r²SCAN gives Al₂As₃Ga (Imm2) a lowest optical-branch frequency at the BZ center (negative for an imaginary mode) of 90.46 cm⁻¹.
PBE predicts that a two-dimensional (2D) nanosheet of MoSe₄Ta (-3% in-plane uniaxial strain perpendicular to the shortest lattice vector) has a lowest optical-branch frequency at the BZ center (negative for an imaginary mode) of -54.16 cm⁻¹.
PBEsol gives NbPO5 (P4/nmm) a lowest optical-branch frequency at the BZ center (negative for an imaginary mode) of 36.41 cm⁻¹, a direction-averaged optical dielectric constant of 4.189, a long-wavelength refractive index n∞ averaged over polarisation directions of 2.047 and a birefringence (ne − no) of -0.025.
PET-OMat-S (machine-learned potential) gives Ca₆N₂PSb (P4/mmm) a lowest optical-branch frequency at the BZ center (negative for an imaginary mode) of 86.83 cm⁻¹.
PBEsol gives chalcopyrite As₂CdSi a lowest optical-branch frequency at the BZ center (negative for an imaginary mode) of 44.69 cm⁻¹.
GFN1-xTB (tight binding) gives C₄Ge₂HfSi₅ (Pmm2) a lowest optical-branch frequency at the BZ center (negative for an imaginary mode) of 56.35 cm⁻¹.
PBE gives a two-dimensional (2D) nanosheet of GeS a lowest optical-branch frequency at the BZ center (negative for an imaginary mode) of 87.04 cm⁻¹.
PET-MAD-S 1.6 (machine-learned potential) gives sphalerite (SZn) (shear strain of +2.25% between the [001] and [110] directions) a lowest optical-branch frequency at the BZ center (negative for an imaginary mode) of 274.6 cm⁻¹.
MACE-MPA-0 (machine-learned potential) predicts that Be₃CdSeTe₃ (Pmm2) has a lowest optical-branch frequency at the BZ center (negative for an imaginary mode) of 54.96 cm⁻¹.
rigid-ion Morse (force field) gives BaCaO2 (P-6m2) a lowest optical-branch frequency at the BZ center (negative for an imaginary mode) of 128.8 cm⁻¹.
PET-MAD-S 1.6 (machine-learned potential) predicts that Co2GaAl (P4/mmm) has a lowest optical-branch frequency at the BZ center (negative for an imaginary mode) of 196.8 cm⁻¹.
PBE gives O₂Sn (R32) a lowest optical-branch frequency at the BZ center (negative for an imaginary mode) of -48.85 cm⁻¹, a direction-averaged optical dielectric constant of 2.682, a long-wavelength refractive index n∞ averaged over polarisation directions of 1.638 and a birefringence (ne − no) of 0.073. When O2Sn (P42/mnm) is measured, the refractive index is 2 (at 589 nm). When O2Sn (cassiterite, P42/mnm) is measured, the size of the birefringence is 0.0973 (at 578 nm, 289 K). When O2Sn (rutile, P42/mnm) is measured, the electronic permittivity is 4.
PET-MAD-S 1.6 (machine-learned potential) predicts that GeHf₂Si₃Ti₂ (Pm) has a lowest optical-branch frequency at the BZ center (negative for an imaginary mode) of 119.0 cm⁻¹.
r²SCAN predicts that IrPt (R3̄m) (-1.5% isotropic strain within the (101̄0) plane) has a lowest optical-branch frequency at the BZ center (negative for an imaginary mode) of 115.4 cm⁻¹.
PBEsol predicts that CuH₃Sr (Pm3̄m) has a lowest optical-branch frequency at the BZ center (negative for an imaginary mode) of 115.8 cm⁻¹.
PET-OMat-S (machine-learned potential) predicts that GaInN₂ (P4̄m2) has a lowest optical-branch frequency at the BZ center (negative for an imaginary mode) of 147.1 cm⁻¹.
vdW-DF2 predicts that CuI₄Sb (P2/m) has a lowest optical-branch frequency at the BZ center (negative for an imaginary mode) of 12.06 cm⁻¹.
PBE gives Al₂AsIn₂Sb₃ (R3m) (lattice parameters set to Ga₂Al₂Sb₃As values) a lowest optical-branch frequency at the BZ center (negative for an imaginary mode) of 21.68 cm⁻¹.
PET-OMat-S (machine-learned potential) gives MgO₂Zn (P3m1) (ε_biax = +2% in the (0001) plane, all other strains zero) a lowest optical-branch frequency at the BZ center (negative for an imaginary mode) of 137.6 cm⁻¹.
PBE gives GaAl2PAs2 (I-4m2) a lowest optical-branch frequency at the BZ center (negative for an imaginary mode) of 82.78 cm⁻¹, a direction-averaged optical dielectric constant of 10.29 and a long-wavelength refractive index n∞ averaged over polarisation directions of 3.208.
PBEsol gives α-LiAlO2 (R-3m) (+0.5% uniaxial strain along [0001]) a lowest optical-branch frequency at the BZ center (negative for an imaginary mode) of 250.7 cm⁻¹.
PBE gives C₂GePb (P4̄m2) (uniaxial strain ∥ [110]: +2%, transverse dimensions constant) a lowest optical-branch frequency at the BZ center (negative for an imaginary mode) of 128.0 cm⁻¹.
PET-OMat-S (machine-learned potential) gives BNi (P6₃/mmc) (+2% isotropic strain within the (0001) plane) a lowest optical-branch frequency at the BZ center (negative for an imaginary mode) of 189.5 cm⁻¹.
r2SCAN+rVV10 gives HfSSe (P2₁/m) (-1.6% strain applied along the [001] axis) a lowest optical-branch frequency at the BZ center (negative for an imaginary mode) of 60.70 cm⁻¹.